Computed values

When a neutral Ca vacancy in Ca2Mg2CuP3 in P63/mmc (48-atom cell) is calculated with r2SCAN, the average displacement of first-nearest-neighbor atoms away from the defect site is 0.011 Å and the maximum displacement of a host atom from its unrelaxed position is 0.145 Å.